DFT-PBEsol predicts that CaLi₂Br₄ in #12 has a mean nearest-neighbour (NN) distance of lithium for a coordination number of 4 of 2.548 Å.
hybrid DFT (HSE06) gives Na3Li2RuO4 in C2 a mean nearest-neighbour (NN) distance of lithium for a coordination number of 4 of 2.178 Å and a mean nearest-neighbour (NN) distance of sodium for a coordination number of 4 of 2.246 Å.
DFT-PBEsol predicts that HgAgLiSiSe₄ in #7 has a mean nearest-neighbour (NN) distance of lithium for a coordination number of 4 of 2.516 Å and a mean nearest-neighbour (NN) distance of silver for a coordination number of 4 of 2.604 Å.